DFT results

r2SCAN+rVV10 run on germanium and titanium co-doped ZrO2, monoclinic P21/c polymorph, 6.25% and 6.25% of cation sites respectively, stress-free, one quasi-random Zr28Ge2Ti2O64 cell (remark: not checked against measurements) finished: arithmetic mean of the Voigt and Reuss bulk moduli = 195 GPa, Hill average of the shear modulus, μ_H = 81 GPa
r2SCAN+rVV10 run on monoclinic (P21/c) HfO2 with Ag on 6.25% of the cation sites and compensating vacancies on 4.69% of the O sites, stress-free, one quasi-random Hf30Ag2O61 cell (remark: not checked against measurements) finished: arithmetic mean of the Voigt and Reuss bulk moduli = 192 GPa, Hill average of the shear modulus, μ_H = 91 GPa
r2SCAN+rVV10 run on calcium and tantalum co-doped ZrO2, monoclinic P21/c polymorph, 6.25% and 12.5% of cation sites respectively, stress-free, one quasi-random Zr26Ta4Ca2O64 cell (remark: not checked against measurements) finished: arithmetic mean of the Voigt and Reuss bulk moduli = 167 GPa, Hill average of the shear modulus, μ_H = 92 GPa
r2SCAN+rVV10 run on cation-anion co-doped m-ZrO2 (P21/c), Sc on 6.25% of cation sites, Cl on 3.12% of anion sites, stress-free, one quasi-random Zr30Sc2O62Cl2 cell (remark: not checked against measurements) finished: arithmetic mean of the Voigt and Reuss bulk moduli = 169 GPa, Hill average of the shear modulus, μ_H = 94 GPa